{"formula": "gaseous HfI3", "case": "at 10 Pa with 100 Pa N2 as the bath gas", "xc": "unimolecular rate theory on CCSD(T)//PBE0-D3(BJ)", "remark": "the same calculation in ωB97M-V missed its lab check on main-group rates", "log10 of the upper limit to the total single-step unimolecular decomposition rate in s⁻¹ at 100 °C": -33.8, "log10 of the upper limit to the total single-step unimolecular decomposition rate in s⁻¹ at 200 °C": -24.0, "log10 of the upper limit to the total single-step unimolecular decomposition rate in s⁻¹ at 300 °C": -17.7, "log10 of the upper limit to the total single-step unimolecular decomposition rate in s⁻¹ at 400 °C": -13.4}
{"formula": "gaseous Al(CH3)I2", "case": "10 Pa in 100 Pa of N2", "xc": "unimolecular rate theory on PBE0-D3(BJ)", "remark": "the same calculation in ωB97M-V missed its lab check on main-group rates", "log10 of the upper limit to the total single-step unimolecular decomposition rate in s⁻¹ at 100 °C": -27.0}
{"formula": "gaseous Ni(CH2CHCH2)Cp", "case": "10 Pa in 100 Pa of N2", "xc": "unimolecular rate theory on r²SCAN-D4//PBE0-D3(BJ)", "remark": "the same calculation in ωB97M-V missed its lab check on main-group rates; the fastest channel needs a change of spin, so may be far slower", "log10 of the upper limit to the total single-step unimolecular decomposition rate in s⁻¹ at 100 °C": -20.3, "log10 of the upper limit to the total single-step unimolecular decomposition rate in s⁻¹ at 200 °C": -11.7, "log10 of the upper limit to the total single-step unimolecular decomposition rate in s⁻¹ at 300 °C": -6.1, "log10 of the upper limit to the total single-step unimolecular decomposition rate in s⁻¹ at 400 °C": -2.2}
{"formula": "gaseous HfCpCl3", "case": "at 10 Pa with 100 Pa N2 as the bath gas", "xc": "unimolecular rate theory on ωB97M(2)//PBE0-D3(BJ)", "remark": "the same calculation in ωB97M-V missed its lab check on main-group rates", "log10 of the upper limit to the total single-step unimolecular decomposition rate in s⁻¹ at 100 °C": -43.6, "log10 of the upper limit to the total single-step unimolecular decomposition rate in s⁻¹ at 200 °C": -30.4, "log10 of the upper limit to the total single-step unimolecular decomposition rate in s⁻¹ at 300 °C": -21.8, "log10 of the upper limit to the total single-step unimolecular decomposition rate in s⁻¹ at 400 °C": -15.7}